Calculated properties

compound; system; functional; remark; result
interstitial H near the Al2O3/In-terminated InP(001) interface; 1.5 Å into the InP from interface 2, the lower cation-terminated (001) face of InP against Al2O3, bonded to 1 P at charge +1, bonded to 2 In at charge -1; TASK; "one site in one model; the same calculation in HSE06 missed its lab check"; ε(+1/-1) − E_VBM, InP 1.41 eV
V_P near the HfO2/InP(001) interface with In termination; 2.0 Å into the InP from interface 2, the lower cation-terminated (001) face of InP against HfO2, at a site bonded to 4 In; TASK; "one site in one model; includes a wider rearrangement of the stack; the same calculation in HSE06 missed its lab check"; "ε(+1/0) − E_VBM, InP 0.96 eV; ε(0/-1) − E_VBM, InP 1.15 eV"